Calculated properties

Calculations on Cu on Al's site in α-Al2O3 (R-3c) (charge 0, spin 1, about C3 symmetry, nucleus: Al with 6 O at 1.84 to 1.98 Å, 3.24 Å from the atom with the most spin, mean of 3 alike) with DD-PBE0 on HSE06 geometries yield a ²⁷Al quadrupolar coupling constant of 2.16 MHz and an integrated spin magnetization in the atom's Voronoi volume of 0.000 electrons.

Calculations on a native N interstitial neighboring an interstitial H atom in wurtzite AlN (P6$_{3}$mc) (charge -1, spin 1/2, about Cs symmetry, nucleus: Al with 5 N at 1.93 to 2.00 Å, 1.93 Å from the atom with the most spin) with DD-PBE0 on HSE06 geometries (remark: this charge is never the stable one) yield a ²⁷Al quadrupolar coupling constant of -3.49 MHz and an integrated spin magnetization in the atom's Voronoi volume of 0.015 electrons.